Calculations on the (10-10) surface of Zn6S5Se (P31m) (5.7 Å film) with GAM yield an ionization energy of 6.16 eV.

With PET-MAD-S 1.6 (machine-learned potential), we obtain for the (001) surface of PtSbAs (P213) (15.6 Å film) a γ_surf of 1.02 J/m^2.

With PBEsol, we obtain for an antimony-on-germanium substitution (site 2 of 9) in Ge9Si5 (Cm, no. 8) (1 in 27) a ΔE_sub of 0.97 eV.

With MS-B86bl, we obtain for a tin-on-indium substitution in InAg2Mg2 (P4/mbm, no. 127) (1 in 6) (remark: doubtful) an average DOS within approximately ±0.4 eV of the Fermi level of 0.269 states/eV per atom.

With r2SCANh, we obtain for CdCN2 (R-3m, no. 166) a computed widest band gap in the vicinity of the Fermi level of 3.508 eV and a computed electronic gap between occupied and empty levels of 3.508 eV.

Calculations on WMoV2O10 (P-4, no. 81) with BEEF-vdW yield a computed band gap of 0.29 eV.

Calculations on a neutral vacant tantalum site (site 1 of 2) in Ta2ScLuO8 (P2, no. 3) (24-atom cell) with PBEsol yield a total spin magnetic moment of the cell of 1 μ_B and a largest local magnetic moment (spin contribution) of 0.202 μ_B.

Calculations on a neutral cobalt antisite on the hafnium site in GaCo2Hf (Fm-3m, no. 225) (32-atom cell) with HSE06 yield an average DOS within approximately ±0.4 eV of the Fermi level of 0.442 states/eV per atom, a spin polarisation near the Fermi level of -16.03 %, a total spin magnetic moment of the cell of 21.07 μ_B and a largest local magnetic moment (spin contribution) of 2.187 μ_B.

Calculations on Au4Co16TiSc3 (P-43m, no. 215) with SevenNet-0 (machine-learned potential) yield a bulk elastic modulus of 167 GPa.

Calculations on a neutral interstitial nitrogen atom in Ir9ZrSc2 (P4/mmm, no. 123) (24-atom cell) with PBEsol yield an average DOS within approximately ±0.4 eV of the Fermi level of 0.697 states/eV per atom.

Calculations on Mo9Ti2Hf (Immm, no. 71) with N12 yield a heat of formation of -0.11 eV per atom.

Calculations on a neutral F interstitial in CdSnO3 (R3c) (40-atom cell) with r2SCAN (remark: doubtful) yield a computed widest band gap in the vicinity of the Fermi level of 1.074 eV. In the lab, undoped CdSnO3 (perovskite) shows a band gap of 3.0 eV.